Calculated properties

Calculations on Ag3LiCd2 (P-3m1) with LDA (remark: doubtful) yield an energy relative to the composition-weighted average of AgCd and AgLi in their Pm-3m forms of -26.13 meV/atom.